Computed values

monoclinic ordered MgSe$_{0.75}$Te$_{0.25}$ (Cm) / DFT-PBEsol / computed direct band gap 1.890 eV
InBP$_2$, (11$\bar{2}$0) surface slab, about 7 Å thick (on the ordered crystal's own axes) / DFT-PBEsol / lattice parameter along the a axis 6.285 Å / b-axis lattice constant 6.607 Å / average nearest-neighbour interatomic distance 2.082 Å / out-of-plane distance between the outermost atoms 6.535 Å
trigonal ordered Cd$_{0.5}$Zn$_{0.5}$O (P3m1), N incorporated on the O sublattice (next to 3 Cd and 1 Zn), under -2.4% of biaxial strain in the (0001) plane (on the ordered crystal's own axes), 25% N / DFT-PBEsol (remark: doubtful: the moment doesn't fit the electron count, so bands are partly filled on this k-mesh) / total spin magnetic moment of the cell 0.506 Bohr magnetons / max. atomic spin moment m$_s$ 0.345 Bohr magnetons
tetragonal CoNiAl$_2$ (P4/mmm) / RPBE / density of states N(E) averaged over approximately E$_F$ ± 0.2 eV 0.587 states/eV per atom
orthorhombic ordered Ge$_{0.5}$Si$_{0.5}$O$_2$ (C222$_1$), neutral Si vacancy defect, 24-atom cell / HSE06@PBE (remark: doubtful) / computed maximum gap around the Fermi energy 2.423 eV
monoclinic TiNbSiGe (Cm) / DFT-PBE (remark: without LO-TO splitting) / ω$_{max}$(Γ) 371 1/cm
monoclinic ordered Pb$_2$ZnSe$_{0.5}$Te$_{2.5}$ (Pm), P incorporated on the Te sublattice (site 4 of 5), 20% P / DFT-PBE (remark: doubtful) / total spin magnetic moment of the cell 0.200 Bohr magnetons / max. atomic spin moment m$_s$ 0.068 Bohr magnetons
D1a WNi$_4$(110) surface, 8.0 Å film / DFT-PBE / density of states N(E) averaged over approximately E$_F$ ± 0.2 eV 1.160 states/eV per atom
α-TeO$_2$ (P4$_1$2$_1$2), neutral H in an interstitial position, 24-atom cell, O-rich / WC (remark: doubtful: it includes the strain energy of another functional's geometry) / E$_{form}$ 0.95 eV
Cd6TeS3Se2 (Cm), neutral Cd vacancy (site 6 of 6), 36-atom cell / DFT-r2SCAN (remark: doubtful) / total spin magnetic moment of the cell 0.496 Bohr magnetons / max. atomic spin moment m$_s$ 0.104 Bohr magnetons
ReP3 (Pnma), (001) surface, 12.9 Å film / PET-OMAD-S (machine-learned potential) / E$_{surf}$ 2.12 J/m2
rhombohedral MgInAlO$_4$ (R3m) / DFT-PBE / electron band mass 0.31 m₀